Computed values

Formula, Space group, Theory, Volumetric mass density [g/cm3], Signed distance to the hull of all other phases (positive above) [meV per atom], Crystal binding energy relative to isolated atoms [eV atom⁻¹], Total density of states (TDOS) at E_F [per eV per atom]
intermetallic HfIrZn2, Fm-3m, r2SCAN, 13.92, 197, 4.55, 0.30